Q: What does r²SCAN give for Mg3NSb (space group Pm-3m)?
A: The E_f is -0.75 eV/atom.

Q: What does PET-OMat-S (machine-learned potential) give for AuRhNb (space group I4mm) (remark: doubtful: the cell is unstable against strain in DFT)?
A: The polycrystalline shear modulus in the Voigt-Reuss-Hill approximation is 47.27 GPa, the polycrystalline Young's modulus (Hill) is 130.6 GPa, the elastic stiffness constant C11 is 226.2 GPa, the elastic stiffness constant C12 is 215.1 GPa, the elastic stiffness constant C13 is 126.2 GPa and the elastic stiffness constant C33 is 263.8 GPa.

Task: estimate the PET-OMAD-S+D3(BJ) (machine-learned potential) result for chalcopyrite MgSiAs2 (+0.8% biaxial strain in the (100) plane).
Answer: average lattice thermal conductivity at 300 K 6.086 W/mK, phonon thermal conductivity κph in the plane normal to c at 300 K 6.204 W/mK, lattice thermal conductivity κL along c at 300 K 5.851 W/mK and mean phonon thermal conductivity κph at 300 K, excluding phonon-isotope scattering 6.141 W/mK

Task: estimate the GGA-PBEsol result for AgAlSiTe4 (space group I-4).
Answer: E_f -0.19 eV/atom

Q: What does HSE give for ordered Ba0.25Sr0.5Ca0.25Se (space group P2/m) (-3% uniaxial strain along [100], other dimensions held)?
A: The theoretical Eg (direct) is 2.817 eV and the applied uniaxial stress (σ > 0 for tension) is -2.536 GPa.

Q: What does r²SCAN give for Zn3AsCl3 (space group Pm)?
A: The E_f is -0.96 eV/atom.

Task: estimate the N12 result for Hf2GeS4Se2 (space group Cm) (remark: doubtful: it includes the strain energy of another functional's geometry).
Answer: E_f -0.92 eV/atom

Task: estimate the HSE result for ZnCu2SiS2Te2 (space group C2) (+0.75% biaxial strain in the (001) plane).
Answer: theoretical Eg (direct) 1.792 eV, energy relative to the unstrained structure 0.760 meV per atom and average in-plane normal stress (+ tensile, − compressive) 0.724 GPa

Q: What does r2SCAN+SOC give for Nb3Mo2TiC3 (space group R3)?
A: The average volume per atom is 13.3 Å³ per atom.

Task: estimate the r²SCAN result for BaMgZrSe4 (space group P4/nbm) (+0.8% biaxial strain in the (001) plane).
Answer: total (electronic + ionic) dielectric constant 7.9

Q: What does r²SCAN give for SnGaAuZr (space group P-1)?
A: The theoretical energy gap is 0.00 eV.

Task: estimate the HSE result for zinc-blende InP (space group F-43m) (-1% biaxial strain in the (110) plane).
Answer: softest optical mode frequency at q = 0 (negative if unstable) 304.1 cm-1

Task: estimate the GGA-PBEsol result for ordered In0.4Sc0.6N (space group C2/m).
Answer: conduction-band effective mass 0.52 m₀

Task: estimate the DFT-LDA result for ordered Mg0.2Cd0.4Zn0.4Te (space group Imm2).
Answer: theoretical energy gap 1.11 eV

Task: estimate the SevenNet-0 (machine-learned potential) result for AlMn2V (space group Fm-3m).
Answer: E_f -0.32 eV/atom

Q: What does HISS give for TiSn4S4Se6 (space group P3m1) (+1.5% biaxial strain in the (0001) plane)?
A: The theoretical energy gap is 1.37 eV.